DFT results

| crystal | symmetry | case | method | remark | result |
|---|---|---|---|---|---|
| amorphous InGaZnO4 | - | O atom (bonded to 2 In and 1 Ga; to 2 In and 2 Ga without the defect; 3.56 Å from the defect) at an O vacancy (charge +2; the missing O was bonded to 1 In, 2 Ga and 1 Zn; nearest metals In at 2.3 Å, Zn at 2.3 Å, Ga at 2.4 Å, Ga at 2.7 Å and Ga at 2.9 Å) | HSE06 on r2SCAN geometries | such values missed their lab check; a learned potential made the glass; includes a lasting rearrangement of the glass | quadrupole coupling C_Q of ¹⁷O 4.13 MHz |
| SiHN(C(CH3)(NCH3))(CH3) adsorbed on Sc/Si-terminated ScSi(010) (axes c < a < b) | - | - | rev-vdW-DF2 | the program warned about an electronic state | net Bader charge on the adsorbate -0.99 e; work function change on adsorption (one adsorbate per 1.16 nm²) -0.42 eV; highest harmonic wavenumber of the adsorbate 3077 cm-1 |
| monoclinic zirconia | - | O_i center, charge state 0, at the O site coordinated by 3 Zr at 2.05–2.16 Å | r2SCAN | - | Bader charge of Zr (one atom 3.3 Å from the defect's centre) 2.66 e; Bader charge of O (one atom 3.6 Å from the defect's centre) -1.28 e; Bader charge of O (one atom 4.4 Å from the defect's centre) -1.35 e |
| amorphous organosilicate dielectric (SiCOH) averaging 0.33 methyl groups per silicon atom (simulated as Si30C10O55H30) | - | reaction Si-CH3 + HF → Si-F + CH4 of one molecule with one Si-CH3 bond, avg. over 3 typical bond sites | PBE0-D3(BJ) on r2SCAN+rVV10 geometries | the same calculation in r2SCAN+rVV10 missed its lab check on reaction energies; the glass is a bond-switching model | reaction energy (from the free gas and the empty glass, with the by-product removed to the gas, negative if favourable) -1.36 eV |
| butanal adsorbed on Si(100)-(2×1), with one OH and one H on each dimer, and every OH on the same side of the row | - | coverage 0.85 per nm², reacted: its O on 1 Si, 1 of its C on 1 Si, inserted into a surface bond, and in the surface 1 Si-Si bond opened | ωB97M-V//r2SCAN+rVV10 | not checked against measurements; other products may be lower | reactive adsorption energy from the gas (negative if exothermic) -1.99 eV |
| intact Al–O bond near the amorphous Al2O3/amorphous In3GaZn2O8 interface | - | 2.8 Å into the amorphous Al2O3 from interface 2, total charge 0, reaction: among the atoms of Al-O + HF, a step that breaks O-Al, Al-O, Al-O and O-H and forms Al-O, Al-O and O-H | r2SCAN+rVV10 | one path at one site in one model; a more direct path may be much lower; an end point may not be fully relaxed; more than one step, with one saddle converged; not checked against measurements | energy of the transition state relative to the neutral site alone and HF in the gas 0.11 eV |
| one P atom replacing one Si atom 1.9 Å under the Si-terminated (10-12) face of TaSi2 | - | - | BEEF-vdW on rescaled rev-vdW-DF2 geometries | the same calculation in rev-vdW-DF2 missed its lab check on pure metals | substitution energy (P taken from gaseous PH3 minus 3/2 H2, Si returned to solid Si) -0.43 eV; segregation energy (from the like site 4.2 Å deep, negative if this site is favored) -0.22 eV |
| Ag_Ni substitutional defect 3.8 Å beneath the Ni-terminated (100) surface of δ-Ni2Si | - | indexed with b < a < c | rev-vdW-DF2 | - | height of Ag above the clean surface's top atoms -3.65 Å; displacement of Ag from the lattice site 0.13 Å; distance from Ag to the nearest Si 2.43 Å; distance from Ag to the nearest Ni 2.62 Å; Bader charge of Ag -0.36 e; largest displacement of a host atom 0.26 Å |
| overlayer of C atoms on the mixed Si/Ti termination of C54-type TiSi2(131) (axes chosen so that a < b < c) | - | surface cell area 1.11 nm² | optB88-vdW//rev-vdW-DF2 | not checked against measurements; the surface itself rearranges; at best metastable in rev-vdW-DF2; may be far too high, as forms that rebuild the surface were set aside | mean formation energy per adsorbate (10.9 per nm², against CH4(g) and H2(g)) 1.87 eV |
| interstitial O in amorphous Ga-Zn-O with an Ga/Zn atomic ratio of 1/1 | - | at a site where it rests at charge 0 as a peroxide ion, with O bonded to Ga at 1.98 Å, Zn at 2.15 Å, and O bonded to Ga at 1.92 Å, Zn at 1.98 Å, Zn at 2.15 Å, Fermi level at the conduction band minimum, against ½O2 | DD-PBE0 | a learned potential made the glass; not checked against measurements, and a related check on crystals missed; one site in one model | formation energy (charge 0) 1.10 eV; formation energy (charge -2) -2.60 eV |
| LiNbO3 (lithium niobate) | R3c | LiNbO3 prototype, isotropic in-plane tensile strain in (10-10), out-of-plane dimension relaxed | r2SCAN | - | volume change (at 6.9% biaxial strain) 10.9 %; volume change (at 8% biaxial strain) 12.9 %; volume change (at 10% biaxial strain) 16.2 % |
| baddeleyite-type hafnium oxide | - | N_i center, N↑ − N↓ equivalent to 1 μB at q = 0 and 0 μB at q = -1 | DD-r2SCAN | such values missed their lab check | emission width at 0 K (electron capture at charge 0) 0.53 eV |
| rutile titanium dioxide | P4_2/mnm | nearest-neighbor H_i–H_i pair, charge +2, atom: Ti with 6 O at 1.83 to 2.15 Å, 2.4 Å from the defect | r2SCAN | - | Bader charge of Ti (ground state) 2.31 e; change in the Bader charge of Ti (from the perfect crystal) -0.03 e |
| pristine (110) facet of Mo | - | ordered monolayer of the phosphonic acid C4H11O3P (R-PO(OH)2 → RPO3* + H2, R = butyl) | rev-vdW-DF2 | this kind of calculation missed its lab check | packing density with the lowest energy per molecule (out of 3.58, 4.09 and 4.77) 3.58 molecules/nm² |
| ZnTe (zinc telluride) | - | La_Zn center, using elemental reference phases for the atomic chemical potentials | r2SCAN+rVV10 with HSE06 band edges | not checked against measurements | formation energy with Fermi level in mid gap -0.96 eV; most stable charge with Fermi level in mid gap 1 e |
| perovskite CaTiO3 with 1 Ca for Ti and 1 O vacancy in 8 formula units | - | lowest arrangement found, stress-free, space group P1, pseudocubic axes a ≤ b ≤ c | r2SCAN+rVV10 | not checked against measurements; the cell is polar, so this may be a frozen ferroelectric's response; includes local shifts around the defects | ionic polarization from formal charges 14.0 μC/cm² |
| O vacancy decorated with 2 H atoms near the (001) interface of monoclinic HfO2 on amorphous SiO2 | - | 0.5 Å from interface 2 in m-HfO2 | r2SCAN | one site in one model; a metastable level in HSE06; a nearby site is lower; a lower state of another sort isn't counted; the same calculation in HSE06 missed its lab check | transition level above valence band of monoclinic HfO2 (+2/+1) 3.30 eV |
| bare W(110) | - | reaction Hf(MeCp)2Me2 → HfC13H15* + H* + H* + CH3* (in which further bonds part too; Hf(MeCp)2Me2 = dimethylbis(methylcyclopentadienyl)hafnium), 1.13 nm² cell | r2SCAN+rVV10 | crowded by its periodic images; other bonds change too | C-H distance at the transition state (a bond that the reaction breaks) 1.50 Å; lower bound on the transition state's imaginary frequency 1002 cm-1; zero-point correction to the transition-state energy (relative to the separated reactants) -0.38 eV |
| (21-34)-twin boundary in WC-prototype TaN | - | - | r2SCAN | not checked against measurements; a lower structure may exist; the cut leaves faces that lie above the crystal's plain ones | work of separation 3.96 J/m² |
| amorphous Si3N4 with 4.3 NH2 and 4.3 NH per nm² | - | full inhibitor layer of 1,2-ethanedithiol (bound by ethanedithiol + NH2* → C2H5S2* + NH3), 1.16 nm² cell, 3.4 molecules per nm² | r2SCAN+rVV10 | one patch of a glass that a learned potential made; the slab has a lower form; this layer may not form | highest occupied level of the slab (relative to vacuum) -5.86 eV; lowest unoccupied level of the slab (relative to vacuum) -2.02 eV |
| the gas-phase ligand exchange ZrCl4 + AlH3 → ZrHCl3 + AlH2Cl | - | - | r2SCAN-D4//ωB97X-D3(BJ) | not checked against measurements | reaction enthalpy at 298 K 39.7 kJ/mol |
| bare, unpassivated (110) RuAl | - | surface Al atom (bonded to 6 Ru and 2 Al, and to Hf of the adsorbate; 0.3 Å below the adsorbate-free surface's top heavy atom) beside intact adsorbed HfCl4, surface concentration Γ = 1.00 nm⁻² | PBEsol ΔSCF on r2SCAN+rVV10 geometries | its lab check passed, but had no case like this; at best metastable, as a reacted form is lower | core-level Al 2p3/2 binding-energy shift (relative to the substrate's own line) -0.41 eV |
| free-standing (011) slab of antipolar orthorhombic (Pbca) Hf0.5Zr0.5O2 with 3 cation layers | - | pristine surface, alternating planes of hafnium and zirconium, indexed using lattice parameters 10.0, 5.2 and 5.1 Å | r2SCAN+rVV10 | not checked against measurements; the film left that phase as it relaxed, and what it became depends on the search | excess stress per face along the cell's 7.29 Å edge (positive if tensile) 0.93 N/m; excess stress per face perpendicular to the cell's 7.29 Å edge (positive if tensile) 1.70 N/m; magnitude of the shear excess stress per face along the cell's 7.29 Å edge 0.35 N/m |
| adsorbed SiCl2OC(CH3)(CHC(CH3)(O)) on PtSi(011) (Si termination, lattice parameters b < a < c) | - | - | rev-vdW-DF2 | this method missed its lab check; some starts fell apart, so it may be short-lived | formation energy (against CH4(g), H2O(g), SiH4(g), HCl(g) and H2(g)) 0.27 eV |
| dissociation of adsorbed HCN into adsorbed CH and N on the Al/Sc-terminated Al3Sc(111) surface | - | - | optB88-vdW//rev-vdW-DF2 | not checked against measurements | reaction energy (each species adsorbed separately) -0.65 eV |
| amorphous Al2O3 surface with OH at an areal density of 7.2 nm⁻² | - | Cl atom (bonded to Si; Cl-Si 2.18 Å; one of 2 alike) of intact adsorbed SiCl4, surface concentration Γ = 0.90 nm⁻² | r2SCAN ΔSCF on r2SCAN+rVV10 geometries | not checked against measurements; one small patch, and a learned potential made the glass; the surface is metastable, as it has a lower form; a bond of the surface opens | core-level Cl 2p3/2 binding-energy shift (relative to Cl bonded to Si in gaseous SiCl4) -2.75 eV; initial-state part of the Cl 2p3/2 shift (relative to Cl bonded to Si in gaseous SiCl4) -1.91 eV; final-state (screening) part of the Cl 2p3/2 shift (relative to Cl bonded to Si in gaseous SiCl4) -0.84 eV |
| Ni/Si-terminated NiSi(111) with adsorbed CH3OH | - | - | RPBE//rev-vdW-DF2 | the same calculation in rev-vdW-DF2 missed its lab check | adsorption energy (negative if bound) -0.24 eV; formation energy (against CH4(g), H2O(g) and H2(g)) 1.05 eV |
| cubic strontium titanate | Pm-3m | Ta_i center | r2SCAN | - | Bader charge of the Ta atom (defect charge +5) 2.80 e |
| two-atom system of uncharged Mg and Co in free space | - | lowest electronic state found, positive when Co carries the partial positive charge | scalar-relativistic r2SCAN | - | dipole moment (1.6 Å apart) 0.30 D; dipole moment (1.8 Å apart) -0.14 D; dipole moment (2 Å apart) -0.24 D; dipole moment (2.2 Å apart) -0.41 D |
| reaction Rh(acac)(cod)* → Rh(cod)* + acac* on Rh(111) precovered with 10.2 H per nm² | - | 1.57 nm² cell, acac: acetylacetonate, cod: 1,5-cyclooctadiene | rev-vdW-DF2 | this method missed its lab check on clean surfaces' barriers; DFT didn't follow the whole path; the clean surface's value is doubtful | energy of the transition state less that on the clean surface, both relative to the gas 0.36 eV |
| alpha-quartz silica | P3_221 | O_i center, spin magnetic moments of 1 and 0 μB in charge states +1 and 0, respectively, metastable in charge state +1 | HISS + one-dimensional multiphonon theory with HSE06 coupling | such values missed their lab check badly, and real capture can be far faster | direct multiphonon capture cross-section at 300 K (hole capture at charge 0) 7.4e-16 cm² |
| Al/Ni-terminated NiAl(110) with adsorbed HCHO | - | - | detailed balance with unit sticking on r2SCAN+rVV10//rev-vdW-DF2 | the same calculation in rev-vdW-DF2 missed its lab check on binding energies | log10 of the desorption rate constant in s⁻¹ (200 °C) 3.3; log10 of the desorption rate constant in s⁻¹ (300 °C) 5.7; log10 of the desorption rate constant in s⁻¹ (400 °C) 7.4 |